First-principles data

gas-phase reaction Ti(NMe2)4 + HF → TiF(NMe2)3 + HNMe2 by transition-state theory on r²SCAN-D4//PBE0-D3(BJ) (remark: not checked against measurements; the reactants first form a complex; the barrier from the reactants' complex may be much higher) → log10 of the rate per molecule in s⁻¹ under 100 Pa of the co-reactant (400 °C) 6.3